First-principles data

When Br on O's site in monoclinic HfO2 (space group P21/c) (charge 0, spin 1/2, on the O site with 3 Hf at a mean 2.08 Å, about C1 symmetry, nucleus: Br with 3 Hf at 2.49 to 2.68 Å and 4 O at 2.60 to 2.84 Å, part of the defect, 2.49 Å from the atom with the most spin) is calculated with DD-PBE0 on HSE06 geometries (remark: the isotropic part lacks core polarization), the isotropic ⁷⁹Br hyperfine coupling a is -17.9 MHz and the anisotropic ⁷⁹Br hyperfine constant b (A∥ = a + 2b) is -2.80 MHz.
When the reaction O-H* + AlHMe2 → O-AlMe2* + H2 (first ligand exchange) on hydroxylated α-Al2O3(0001), with 15.3 bridging OH per nm² (1.37 nm² cell) is calculated with r²SCAN+rVV10 (remark: not checked against measurements; other bonds change too), the final-state energy with the by-product desorbed, referenced to the isolated reactants is -2.09 eV, the reaction energy ΔE_r before product desorption, referenced to the separated reactants is -2.19 eV and the desorption energy E_des of the gaseous product is 0.10 eV.
We ran ωB97M-V//PBE0-D3(BJ) on the gas-phase reaction Zr(OMe)4(NMe3) → Zr(OMe)4 + NMe3 (remark: not checked against measurements) and found that its Gibbs free energy of reaction at 298 K and 1 bar is 26 kJ mol⁻¹, its Gibbs free energy of reaction at 500 K and 1 bar is -6 kJ mol⁻¹ and its Gibbs free energy of reaction at 700 K and 1 bar is -38 kJ mol⁻¹.
We ran LAK on r²SCAN geometries on an O atom (bonded to 3 Ga; 2.74 Å from the defect) at interstitial H (charge -1; as H on metal; nearest metals Ga at 1.7 Å, Ga at 1.9 Å, Ga at 2.8 Å, Ga at 3.2 Å and Ga at 3.3 Å) in amorphous form of Ga₂O₃ (remark: such values missed their lab check; a learned potential made the glass; usually not the lowest form at this charge) and found that its ¹⁷O quadrupole coupling constant (C_Q) is 6.23 MHz.
We ran optB88-vdW//rev-vdW-DF2 on CH3C(CH3)N adsorbed on Al-terminated NiAl(100) (remark: the same calculation in rev-vdW-DF2 missed its lab check) and found that its formation energy relative to CH₄(g), NH₃(g) and H₂(g) is 0.87 eV.
When an O atom (bonded to 2 Ga and 1 Zn; 3.37 Å from the defect) at an O vacancy (charge 0; the missing O was bonded to 1 Ga and 3 Zn; nearest metals Zn at 1.7 Å, Zn at 1.8 Å, Zn at 1.9 Å, Ga at 3.0 Å and Zn at 3.2 Å) in amorphous oxide of Ga and Zn in the atomic ratio 1:2 is calculated with r2SCAN (remark: not checked against measurements; a learned potential made the glass; includes a lasting rearrangement of the glass; with the core hole its sign may differ), the initial-state O 1s core-level binding energy shift relative to the O average in the defect-free film is -0.11 eV and the O 1s binding energy shift in the initial-state approximation, relative to the same atom without the defect is -0.22 eV.
When an O atom (bonded to 1 In and 3 Zn; 3.15 Å from the defect) at interstitial H (charge +1; as a hydroxyl; nearest metals Zn at 2.5 Å, Zn at 2.5 Å, Zn at 2.5 Å, In at 2.7 Å and In at 2.8 Å) in amorphous In-Zn oxide (In:Zn = 1:1) is calculated with r2SCAN (remark: not checked against measurements; a learned potential made the glass; includes a lasting rearrangement of the glass; without the cell's charged background, about 0.2 eV higher per unit of positive charge; with the core hole its sign may differ), the initial-state O 1s core-level binding energy shift relative to the O average in the defect-free film is 0.80 eV and the O 1s binding energy shift in the initial-state approximation, relative to the same atom without the defect is 0.29 eV.
When a W-on-Al substitution in wurtzite aluminum nitride (space group P6₃mc, No. 186) (charge +2, spin 1/2, about Cs symmetry) is calculated with PBEsol on HSE06 geometries, the combined contribution of all aluminum atoms to the net spin magnetisation is 0.11 electrons, the combined contribution of all nitrogen atoms to the net spin magnetisation is 0.25 electrons and the combined contribution of all tungsten atoms to the net spin magnetisation is 0.64 electrons.
When a C atom (in C8H19N2Ta; bonded to 2 H, N and C; C-N 1.47 Å, C-C 1.52 Å) of the adsorbed product of the step O-H* + O-Ta(NtBu)(NEt2)2* → (O)2Ta(NtBu)(NEt2)* + HNEt2 (earlier: Ta(NtBu)(NEt2)3 binds at O-H and loses NEt2 as HNEt2) on amorphous Ta2O5 with 4.7 OH per nm² (coverage 0.79 per nm²) is calculated with HSE06 ΔSCF on r²SCAN+rVV10 geometries (remark: its lab check passed, but had no case like this; one small patch, and a learned potential made the glass; the surface is metastable, as it has a lower form; the product may have lower forms), the C 1s binding energy (referenced to the vacuum level of the adsorbate-free surface, calibrated to one measured line) is 290.10 eV.
When polar orthorhombic (Pca21) ZrO2 with uncompensated vacancies on 3.12% of the O sites ((001) film at +2% biaxial strain, Zr32O62 cell, uniform polarization reversal with oxygen crossing the cation planes, through Pbcm) is calculated with HSE06 on r²SCAN+rVV10 geometries (remark: not checked against measurements), the barrier height for polarization switching is 150.8 meV per formula unit.
When the 11 O atoms (those within 4 Å of the defect) at interstitial H (charge -1; as H on metal; nearest metals Zn at 1.7 Å, Zn at 1.8 Å, Zn at 2.9 Å, Zn at 2.9 Å and In at 3.1 Å) in amorphous In-Ga-Zn oxide (In:Ga:Zn = 5:1:6) is calculated with r2SCAN (remark: not checked against measurements; a learned potential made the glass; usually not the lowest form at this charge; without the cell's charged background, about 0.2 eV higher per unit of positive charge), the average initial-state O 1s core-level binding energy shift relative to the same atoms in the defect-free structure is -0.11 eV.
When a complex of a Sc-on-Zr substitution and a Ta-on-Zr substitution in monoclinic zirconia (charge -1, spin 1/2, about C1 symmetry, nucleus: Zr with 7 O at 2.05 to 2.28 Å, 3.45 Å from the atom with the most spin) is calculated with r²SCAN on HSE06 geometries (remark: hardly checked against measurements for such a metal; the isotropic part lacks core polarization; in a test radical the isotropic part was over 25% off the all-electron value), the b(⁹¹Zr) (axial hf coupling, A∥ = a + 2b) is 0.55 MHz.
We ran r²SCAN+rVV10 on (001)-oriented polar orthorhombic HfO₂ (space group Pca2_1) between short-circuited zirconium-terminated ZrB₂(0001) electrodes (8 cation planes thick, AlB2-type ZrB2 strained to fit the film, abrupt single-domain model, polarization counted from cubic fluorite, at the interface that the polarization points away from) (remark: not checked against measurements) and found that its area-normalised count of contacts from film oxygen to electrode zirconium is 22.9 per nm², its shortest distance from a film oxygen atom to an electrode zirconium atom is 2.20 Å, its mean contact distance d(O_film–Zr_electrode) is 2.30 Å, its area-normalised count of contacts from film hafnium to electrode zirconium is 28.0 per nm², its shortest distance from a film hafnium atom to an electrode zirconium atom is 3.12 Å and its mean contact distance d(Hf_film–Zr_electrode) is 3.61 Å.
When a Sn atom (in C6H18N3Sn; bonded to 3 N) of reacted Sn(NMe2)4 (split into C6H18N3Sn (on Ge) and C2H6N (on Ge)) on bare Ge(100), with buckled dimers (p(2×2)) (coverage 0.78 per nm²) is calculated with PBEsol ΔSCF on r²SCAN+rVV10 geometries (remark: its lab check passed, but had no case like this; its calibration, in a metal, may not carry over; other products may be lower), the Sn 3d5/2 binding energy (referenced to the vacuum level of the adsorbate-free surface, calibrated to one measured line) is 490.68 eV.
We ran PBEsol on HSE06 geometries on a complex of In at a substitutional site and interstitial Ni in diamond cubic silicon (charge 0, spin 1/2, about Cs symmetry, nucleus: Si with 4 Si at 2.36 Å, 5.89 Å from the atom with the most spin, mean of 2 alike) (remark: the isotropic part lacks core polarization) and found that its isotropic part of the ²⁹Si hyperfine tensor is -14.8 MHz and its silicon-29 dipolar hyperfine coupling constant (A∥ − A_iso)/2 is -2.82 MHz.
When a complex of a F-on-O substitution and a Mg-on-Al substitution in rhombohedral lanthanum aluminate (space group R-3c, No. 167) (in its lowest form at each charge) is calculated with HSEsol (remark: rough, as the host's stress is far from linear; not checked against measurements), the pressure derivative of the (+1/0) level position above the valence-band maximum is -5 meV/GPa and the pressure coefficient of the (+1/0) transition level relative to the conduction band, as depth below the CBM is -6 meV/GPa.
When polar orthorhombic (Pca21) Hf0.5Zr0.5O2 with Ba on 6.25% of the cation sites and compensating vacancies on 3.12% of the O sites ((001) film at -2% biaxial strain, one quasi-random Hf15Zr15Ba2O62 cell, lowest unconstrained path found for polarization reversal in 32 formula units) is calculated with LDA (remark: not checked against measurements; the path passes a structure below both polar states), the barrier height for polarization switching is 11.8 meV per formula unit.
We ran RPBE//rev-vdW-DF2 on the loss of one O atom from adsorbed CCCH(O)O to the Ir(100) surface, leaving CCCHO* and O* (remark: not checked against measurements) and found that its surface reaction energy ΔE, each adsorbate in its own cell is -0.85 eV.
We ran G0W0@ωB97X-D3(BJ)//ωB97X-D3(BJ) on gaseous SnH(CF3) (name: hydrido(trifluoromethyl)tin) and found that its binding energy of occupied level 1, counted from the highest, with levels of like energy grouped is 9.6 eV.
When a suspended (0001)-oriented film, 0.52 nm in thickness, of Pt₂Al₃ (space group P-3m1, No. 164) (5 atomic layers, both faces Al-terminated and cut 0.97 Å above the next Pt layer, 300 K, current along [11-20]) is calculated with PBEsol + non-self-consistent spin-orbit coupling on rescaled r²SCAN geometries (remark: not checked against measurements), the ballistic conductance per unit width is 4.26 G₀/nm, the area-specific ballistic conductance G_bal/A is 0.637 ×10¹⁵ S/m², the ratio of ballistic conductance per cross-sectional area to that of the bulk is 1.33 and the σ/σ_bulk in the constant relaxation time approximation with τ = τ_bulk is 1.11.
When a surface Cu atom (bonded to 9 Cu, and to N of the adsorbate; 0.2 Å above the adsorbate-free surface's top heavy atom; one of 2 alike) beside intact adsorbed Sn(NMe2)4 on clean Cu(111) surface (coverage 0.67 per nm²) is calculated with RPBE ΔSCF on r²SCAN+rVV10 geometries (remark: its lab check passed, but had no case like this; partly dissociated, with a bond stretched by over 18%; at best metastable, as a reacted form is lower), the Cu 2p3/2 core-level binding energy (CLBE, Fermi-level reference, aligned to one measured peak) is 932.50 eV and the ΔE_B(Cu 2p3/2) relative to the substrate line is -0.31 eV.
We ran PBEsol ΔSCF on HSE06 geometries on an O atom (bonded to 2 Si at 1.64 to 1.66 Å and 1 Hf at 2.64 Å; 3.7 Å from the defect's centre; 1.1 Å into the amorphous SiO2 from the interface) at an O vacancy with added 2 H (charge 0; 0.3 Å into the amorphous SiO2 from the interface) in a stack of amorphous SiO₂ with a monoclinic HfO₂(001) overlayer (remark: atoms' shifts narrowly missed their lab check; one small model of the interface; atoms move off their sites; includes this model's interface dipole) and found that its O 1s XPS peak shift on the binding-energy scale, measured from the mean position inside the defect-free monoclinic-phase HfO₂ is 1.94 eV, its initial-state contribution to the O 1s core-level shift relative to the average line inside defect-free monoclinic HfO₂ is 0.76 eV and its final-state (screening) contribution to the O 1s binding-energy shift with respect to the mean peak position inside the monoclinic HfO₂ without the defect is 1.18 eV.
We ran rev-vdW-DF2//r²SCAN+rVV10 on the reaction I* + H* → HI(g) (recombinative desorption) at facing atoms of two dimer rows (Ge-I and Ge-H) on otherwise clean Si(001)-2×1 (2.36 nm² cell) (remark: r2SCAN+rVV10 missed its lab check on barriers; a state with two lone dangling bonds may have a lower, spin-polarized form; no saddle was found) and found that its activation barrier is 1.61 eV.
When the aqueous cleavage of the Si-Si bond of SiH(OSiH3)(SiH3)-SiH3 (a cluster model of silicon's native oxide) by F⁻ with NH4⁺ (3 further explicit waters, etchant at 1 mol/L, its parts already together, associative path) is calculated with ωB97M-V/SMD//B3LYP-D4 (remark: this method missed its lab check; no saddle was found, so a constrained structure stands in for it), the E_el(TS1, Si-F formation) − E_el(separated reactants) is -17.8 kJ mol⁻¹ and the electronic energy of TS2 (Si–Si bond cleavage) relative to separated reactants is 12.6 kJ mol⁻¹.
When Nb on Pb's site in PbZrO3 (space group Pbam) (on the 4h site with 8 O neighbours at a mean 2.73 Å, in the growth that favours it most, with chemical potentials relative to the elements of -4.46 eV for Nb and 0 eV for Pb) is calculated with r²SCAN with HSE06 band edges (remark: not checked against measurements), the formation energy at the VBM for charge state +3 is -3.98 eV, the formation energy at the VBM for charge state +2 is -1.11 eV, the formation energy at the VBM for charge state +1 is 1.71 eV, the formation energy at the VBM for charge state 0 is 5.41 eV, the formation energy at the VBM for charge state -1 is 8.78 eV and the formation energy at the VBM for charge state -2 is 12.53 eV.
We ran r2SCAN on an In atom (neighbours O at 2.07, 2.12, 2.20 and 2.23 Å; H at 1.78 Å; nearest metal Ga at 3.02 Å; 1.78 Å from the defect) at an O vacancy with one H 2.6 Å away (charge -1; as H on metal; the missing O was bonded to 3 In; the metals nearest to the vacant site are In at 1.5 Å, In at 2.0 Å, In at 2.3 Å, Ga at 3.1 Å and Zn at 3.2 Å) in amorphous In-Ga-Zn oxide (In:Ga:Zn = 2:3:1) (remark: not checked against measurements; a learned potential made the glass; metals trap two of the electrons, and in HSE06 such forms are almost never as stable as charge +1; without the cell's charged background, about 0.2 eV higher per unit of positive charge; with the core hole its sign may differ) and found that its initial-state In 1s core-level binding energy shift relative to the In average in the defect-free film is -0.24 eV and its In 1s binding energy shift in the initial-state approximation, relative to the same atom without the defect is 0.12 eV.
When a C atom (in CH3; bonded to 3 H, and to Ti of the surface; one of 2 alike) of the adsorbed product of the step InMe2* → InMe* + Me* (earlier: InMe3 dissociates at its bond to Me) on bare TiN (100) substrate (coverage 0.86 per nm²) is calculated with RPBE ΔSCF on r²SCAN+rVV10 geometries (remark: its lab check passed, but had no case like this; the program warned about the relaxation's electronic state; the product may have lower forms), the C 1s core-level binding energy (CLBE, Fermi-level reference, aligned to one measured peak) is 283.10 eV.
When an O atom (bonded to 2 In and 2 Zn; 3.55 Å from the defect) at an O vacancy holding two H (charge +2; as one H on metal and a hydroxyl; the missing O was bonded to 3 In; nearest metals In at 2.0 Å, In at 2.1 Å, In at 2.3 Å, Zn at 3.4 Å and In at 3.6 Å) in amorphous In-Zn oxide (In:Zn = 5:1) is calculated with r2SCAN (remark: such values missed their lab check; a learned potential made the glass), the ¹⁷O quadrupole coupling constant (C_Q) is 2.89 MHz and the quadrupolar asymmetry parameter η_Q is 0.38.
We ran binary-encounter-Bethe (BEB) theory on G0W0 levels//ωB97X-D3(BJ) on gaseous MoCl4(OMe) (name: tetrachloro(methoxo)molybdenum) (remark: not checked against measurements) and found that its maximum total ionisation cross section by electron impact is 23.5 Å² and its electron energy at the ionization cross section maximum is 71 eV.
We ran r²SCAN+rVV10 on β-Si3N4(0001) with 6.0 OH and 6.0 NH per nm², after replacing 4.0 OH per nm² by Br (1.50 nm² cell) (remark: the starting surface has a lower form) and found that its broken back-bond count per simulation cell is 0.
When the gas-phase dissociative ionization e⁻ + LaH(NMe2)2 → LaH(NMe2) + NMe2⁺ (rearranged) + 2 e⁻ is calculated with ωB97M-V//ωB97X-D3(BJ) (remark: not checked against measurements), the 0 K thermochemical threshold energy is 9.38 eV.
When the reaction C2H4(g) → C2H4* (addition to dangling bonds; one C atom bonds to each site) at two top atoms that face each other across a trough (bare C and bare C) on otherwise H-covered diamond(110) (1.07 nm² cell) is calculated with transition-state theory on r²SCAN+rVV10 (remark: this method missed its lab check on barriers), the log10 of the gas-surface reaction rate in s⁻¹ per free site at a reactant gas pressure of 1 Torr and 700 °C is 0.9, the log10 of the gas-surface reaction rate in s⁻¹ per free site at a reactant gas pressure of 1 Torr and 900 °C is 1.2 and the log10 of the gas-surface reaction rate in s⁻¹ per free site at a reactant gas pressure of 1 Torr and 1100 °C is 1.5.